DFT results

Q: What does PBE0-D3(BJ) give for gaseous cyclo[C(CH3)(SiCl3)CHCHCHCH]?
A: The shortest C-H bond length is 1.080 Å, the longest bonded C-H distance is 1.09 Å, the minimum C–C bond length is 1.350 Å, the longest carbon-carbon bond length is 1.53 Å, the R(Si-C) is 1.89 Å and the shortest Si-Cl bond length is 2.030 Å.

Task: estimate the ωB97X-D3(BJ) result for gaseous StBu⁺ (singlet, rearranged, cation of: tert-butanethiyl radical).
Answer: minimum C-H distance 1.098 Å, shortest C-C distance 1.486 Å and minimum C-S distance 1.640 Å